Computed values

Calculations on orthorhombic CaTiO3 [Pnma] with GLLB-SC yield a theoretical difference between the direct and fundamental band gaps (GLLB-SC) of 0.00 eV.